Crystal	System	Method	Remark	ΔEB(O 1s, initial state) with respect to the pristine-film O average [eV]	O 1s binding energy shift in the initial-state approximation, relative to the same atom without the defect [eV]
amorphous InGaZnO_x (In/Ga/Zn molar ratio 1/3/6)	O atom (bonded to 1 In, 2 Ga and 1 Zn; 2.43 Å from the defect) at an O vacancy (charge 0; the missing O was bonded to 2 In, 1 Ga and 1 Zn; nearest metals Zn at 1.8 Å, In at 1.8 Å, Ga at 2.3 Å, In at 2.6 Å and Zn at 3.3 Å)	DFT (r2SCAN)	not checked against measurements; a learned potential made the glass; it may ionize in a larger cell; with the core hole its sign may differ	0.23	0.34